DFT results

Calculations on scandium aluminum telluride (ScAlTe2) (P-6m2) (2 + 2 superlattice) with mBEEF yield a mean atomic volume of 26.3 Å³/atom.